Computed values

crystal	space group	case	method	result
rhombohedral ordered Mg0.75Cd0.25Te0.25S0.75	R3m	+0.5% uniaxial strain along [11-20]	PBEsol	min. optical phonon freq. at Γ (imag. as negative) 59.84 cm-1; relative permittivity ε_r (electronic contribution, averaged over directions) 5.115; polarization-averaged long-wavelength refractive index 2.262
rhombohedral InGa2BP4	R3m	+0.5% biaxial strain in the (0001) plane	PBEsol	min. optical phonon freq. at Γ (imag. as negative) 50.00 cm-1
ZnSe	R3m	-	HSE06	min. optical phonon freq. at Γ (imag. as negative) 44.51 cm-1
trigonal Ta2Mo2CN	P-3m1	-	PET-MAD-S 1.6 (machine-learned potential)	min. optical phonon freq. at Γ (imag. as negative) 40.76 cm-1
tetragonal CaPtN	P42/mmc	+4.5% biaxial strain in the (110) plane, other dimensions held	HSE06	min. optical phonon freq. at Γ (imag. as negative) 46.66 cm-1
tetragonal ZrPtPd2	P4/mmm	-	PET-OMAD-S (machine-learned potential)	min. optical phonon freq. at Γ (imag. as negative) 127.6 cm-1
hexagonal CsZnAs	P63/mmc	-	vdW-DF-cx	min. optical phonon freq. at Γ (imag. as negative) 40.41 cm-1
orthorhombic ordered Sn0.5Ge0.5	Imm2	-	r2SCAN	min. optical phonon freq. at Γ (imag. as negative) 37.34 cm-1